DFT results

1. V3SiC (space group Cmcm), substrate: Cu(111): r2SCAN strain at the best simple match to Cu(111) 17.0 %, smallest cell that fits Cu(111) within 2% 44 Å²